[r2SCAN with HSE06 band edges] AgSO3F (P2_1), fluorine self-interstitial (F_i) (remark: further charges may be stable): N_unpaired (q = 0) = 1, N_unpaired (q = -1) = 0.00
[DFT (r2SCAN)] zinc-blende CdTe, pair made of a gallium atom occupying a cadmium lattice site and an indium atom occupying a cadmium lattice site (Ga_Cd–In_Cd): trap level Et − Ev (2+/0) = 1.07 eV
[r2SCAN with HSE06 band edges] Ca(SCN)2 (C2/c), interstitial N: trap level Et − Ev (+/0) = 1.21 eV, trap depth Ec − Et (+/0) = 3.39 eV, trap level Et − Ev (0/−) = 2.29 eV, trap depth Ec − Et (0/−) = 2.30 eV, trap level Et − Ev (−/2−) = 2.55 eV, trap depth Ec − Et (−/2−) = 2.04 eV
[r2SCAN with HSE06 band edges] SbO(AsO4) (P212121), interstitial O, in the growth that favours it most (remark: further charges may be stable): energy of defect formation with the Fermi level at the gap centre = 3.36 eV
[DFT (r2SCAN)] Rh2TiAl (I4/mmm), (101) surface, terminated by half a plane of Ti, with Rh beneath: outward displacement of the outermost Ti atoms relative to the slab centre = -0.21 Å
[r2SCAN with HSE06 band edges] BaZnGaF7 (P2_1/c), fluorine-site vacancy (V_F), site 4e at 0.02 0.52 0.73 (remark: further charges may be stable): zero-phonon line energy E_ZPL for capture of a hole by the defect with charge -1 = 4.91 eV, relaxation energy E_rel (hole capture, initial charge -1) = 2.23 eV, avg. phonon energy (h⁺ capture at q = -1) = 38 meV, Huang–Rhys factor S (lower bound, hole capture, q = -1) = 57.9, classical hole capture barrier from the configuration coordinate diagram (initial charge -1) = 0.81 eV, peak photon energy emitted if hole capture by the -1 charge state is radiative = 2.68 eV
[DFT (r2SCAN)] Li3Ta12O31 (Pm): heat of formation = -3.0 eV per atom
[r2SCAN with HSE06 band edges] CaCuAs (P6_3/mmc), terbium atom occupying a calcium lattice site (Tb_Ca) (remark: 4f levels left out): trap level Et − Ev (+/0) = 0.40 eV, trap depth Ec − Et (+/0) = 0.12 eV